With r2SCAN+rVV10, we obtain for α-silver antimony disulfide (space group No. 15) a formation energy per atom of -0.3 eV per atom. When AgSbS2 (phase not stated) is measured, the formation enthalpy is -103 kJ/mol (298 K, EMF). With r2SCAN, we obtain for HfTiAs (space group Pnma) a formation energy per atom of -1.0 eV per atom. Calculations on GdNi₂B₂ (space group No. 139) with r2SCAN yield a formation energy per atom of -0.4 eV per atom. Calculations on Sr2(O2)F2 (space group C2/m) with HSE06+D3 yield a formation energy per atom of -3.1 eV per atom. With r2SCAN, we obtain for Y5Mo2O12 (space group C2/m) a formation energy per atom of -3.4 eV per atom. Calculations on TiZn₂Sn (space group No. 123) with r2SCAN yield a formation energy per atom of -0.2 eV per atom. With r2SCAN, we obtain for Pu₃Cu₂Si₃ (space group No. 63) a formation energy per atom of -0.5 eV per atom. With r2SCAN+rVV10, we obtain for In₅Se₆ (space group No. 12) a formation energy per atom of -0.6 eV per atom. With r2SCAN, we obtain for Cu₂BeSnTe₄ (space group No. 121) a formation energy per atom of -0.2 eV per atom. Calculations on Ga3SiCN3 (space group Pmn21) with r2SCAN yield a formation energy per atom of -0.6 eV per atom. With r2SCAN+U, we obtain for NiVO₃ (space group No. 2) a formation energy per atom of -2.0 eV per atom. With r2SCAN, we obtain for LiYS₂ (space group No. 166) a formation energy per atom of -2.1 eV per atom. With r2SCAN, we obtain for layered LiRhO₂ a formation energy per atom of -1.4 eV per atom. Calculations on SnVO₄ (space group No. 109) with r2SCAN+U yield a formation energy per atom of -2.2 eV per atom.